First-principles data

- galena (PbS) (Fm-3m), interstitial Mg: HSE06 (remark: a further charge may be stable; a lower state may be missing; this method missed its lab check) highest stable charge 2 e, lowest stable charge 0.00 e
- Ta$_{2}$O$_{5}$ (amorphous), reaction Ta-O + H2S → Ta-SH + H-O of one molecule with one Ta-O bond, average of 3 typical bonds: rev-vdW-DF2 on r²SCAN+rVV10 geometries (remark: the same calculation in r2SCAN+rVV10 missed its lab check on reaction energies; a learned potential made the glass; the search is unsure in glasses with a metal; many such bonds gave no path; at some sites the attacked bond doesn't fully break) reaction energy (from the free gas and the empty glass, negative if favourable) 1.39 eV
- gaseous Mo(C2Me2)(CO)5⁻, doublet, in loosely held pieces, anion of: (2-butyne)pentacarbonylmolybdenum: ωB97X-D3(BJ) Hirshfeld charge on the Mo atom 0.17 e, Hirshfeld spin population on the Mo atom 0.23
- H interstitial in an amorphous In-Sc mixed oxide (In:Sc = 5:1 by moles of metal), site average, E$_{F}$ at the conduction-band edge, referenced to ½H$_{2}$: HSE06 (relaxed in HSE06) (remark: a learned potential made the glass; not checked against measurements; some of its traps are shallow in r2SCAN, and may ionise in a larger cell) formation energy (charge -1) 0.67 eV
- rutile SnO$_{2}$ (P4$_{2}$/mnm), gallium replacing tin neighboring a hydrogen interstitial defect, charge +1, spin 1/2, about C1 symmetry, nucleus: Sn with 6 O at 2.00 to 2.18 Å, 2.18 Å from the atom with the most spin: r²SCAN on HSE06 geometries (remark: the isotropic part lacks core polarization) isotropic ¹¹⁹Sn hyperfine coupling a 129 MHz, axial ¹¹⁹Sn hyperfine coupling b (A∥ = a + 2b) 4.60 MHz
- Ni$_{2}$Al$_{3}$ (P-3m1), boron interstitial defect, secondary low-lying site, B bonded to 3 Ni and 4 Al, Al sublattice distorted off its ideal sites, 1.22 Å from the nearest unrelaxed Al site: PBEsol on rescaled r²SCAN geometries (remark: not checked against measurements; the lowest interstitial has a host atom off its site, which may take a high barrier to reach) relative energy (above r2SCAN's most stable site, which has B next to 8 Al and 3 Ni, host Ni displaced off the lattice sites; without zero-point energy) 0.04 eV
- InAlP2 (P-4m2), interstitial Ar: G₀W₀@r²SCAN + r²SCAN relaxation energies (remark: the carriers may be the host's own; a lower state may be missing; not converged with the cell's size; not checked against measurements) transition level above valence band (+2/0) 0.56 eV
- amorphous InZnO_x (In/Zn = 1/2), O atom (neighbours Zn at 1.88 Å (which has 3 O), Zn at 1.99 Å (4 O), Zn at 2.14 Å (4 O), In at 2.20 Å (6 O); 3.05 Å from the defect) at an O vacancy (charge +2; the missing O was bonded to 4 Zn; nearest metals Zn at 2.0 Å, Zn at 2.1 Å, Zn at 2.3 Å, Zn at 2.5 Å and Zn at 3.5 Å), broadening = 1 eV, energy calibrated to expt. ZnO peak: LAK with a full core hole on r²SCAN geometries (remark: not checked against measurements; a learned potential made the glass; includes a lasting rearrangement of the glass) peak cross-section of the O K-edge absorption (1st of 3 peaks) 1.08 Mb, peak cross-section of the O K-edge absorption (2nd of 3 peaks) 0.74 Mb, peak cross-section of the O K-edge absorption (3rd of 3 peaks) 0.37 Mb
- interstitial H in amorphous In-Ga-Sn oxide (In:Ga:Sn = 4:1:1), 155-atom sample no. 4, Fermi level at the conduction band minimum, against ½H2: r²SCAN (remark: a learned potential made the glass; the activation energy is too high, to judge by measurements on In-Ga-Zn oxides) lowest formation energy plus long-range migration barrier (charge +1) -0.23 eV
- the reaction cyclo[CH2CH2CH2CHCHCH]* → chd* + H* on Si-terminated hexagonal MoSi2(10-11), chd: 1,3-cyclohexadiene: r²SCAN+rVV10//rev-vdW-DF2 (remark: not checked against measurements) reaction energy (each species adsorbed separately) -0.28 eV
- amorphous In-Ga oxide (In:Ga = 2:1), Ga atom (bonded to 4 O; 3.91 Å from the defect) at interstitial H (charge -1; as H on metal; nearest metals In at 1.8 Å, In at 2.0 Å, In at 2.1 Å, Ga at 3.2 Å and In at 3.5 Å): HSE06 on r²SCAN geometries (remark: such values missed their lab check; a learned potential made the glass; usually not the lowest form at this charge) quadrupole coupling C_Q of ⁷¹Ga 24.8 MHz
- freestanding (011)-oriented Hf$_{0.5}$Zr$_{0.5}$O$_{2}$ thin film 8 cation layers thick, cut from the ferroelectric orthorhombic Pca2_1 phase, polar axis [001], Hf planes alternating with Zr planes, adsorbed F⁻ (positive face) and F on O sites (negative face), each at a coverage of 2 per 37 Å²: r²SCAN+rVV10 (remark: not checked against measurements; it may have no barrier to the lower form; only metastable) mean bond length of F bound to 2 cations (at the polarization's negative face) 2.20 Å, mean Bader charge of F bound to 2 cations (at the polarization's negative face) -0.79 e, mean bond length of F bound to 3 cations (at the polarization's negative face) 2.33 Å, mean Bader charge of F bound to 3 cations (at the polarization's negative face) -0.81 e, mean bond length of O bound to 2 cations (at the polarization's negative face) 2.00 Å, mean Bader charge of O bound to 2 cations (at the polarization's negative face) -1.25 e
- monoclinic HfO2 (P21/c), Ba on Hf's site next to Ta on Hf's site, net spin 0 μB at charge +1 and 1 μB at charge 0: HSE06 (remark: one charge is never the lowest (negative U); such values missed their lab check) effective phonon energy (charge +1, along the +1/0 configuration coordinate) 46 meV, relaxation energy (charge 0, from the geometry of charge +1) 4.02 eV, Huang Rhys factor (charge 0, from the geometry of charge +1) 130, effective phonon energy (charge 0, along the +1/0 configuration coordinate) 30 meV
- CF$_{2}$ adsorbed on AlN(10-10) with one OH on each top Al and one H on each top N, coverage 1.08 per nm², reacted: CHOF2 (with OH from the surface, on Al): ωB97M-V//r²SCAN+rVV10 (remark: not checked against measurements; the surface is metastable, as it has a lower form; other products may be lower) reactive adsorption energy from the gas (negative if exothermic) -1.25 eV
- amorphous indium gallium zinc oxide with an atomic ratio of In:Ga:Zn = 3:2:1, In atom (bonded to 6 O; 3.77 Å from the defect) at an O vacancy holding one H (charge -1; as H on metal; the missing O was bonded to 1 In, 1 Ga and 2 Zn; nearest metals Ga at 1.8 Å, Zn at 1.8 Å, In at 2.4 Å, Zn at 2.4 Å and Ga at 2.6 Å): LAK on r²SCAN geometries (remark: such values missed their lab check, which had only other elements; a learned potential made the glass; it may ionize in a larger cell; metals trap two of the electrons, and in HSE06 such forms are almost never as stable as charge +1) quadrupole coupling C_Q of ¹¹⁵In 252 MHz
- bare Ta(110), reaction B2H6 → H* + B2H5* (dissociative adsorption), 1.23 nm² cell: rev-vdW-DF2//r²SCAN+rVV10 (remark: not checked against measurements; other bonds change too) reaction energy (from the separated reactants to the product) -4.44 eV